{"compound": "valentinite (Sb2O3)", "system": "(010) surface plane, O termination above Sb", "method": "r2SCAN", "surface energy [J/m²]": 0.30}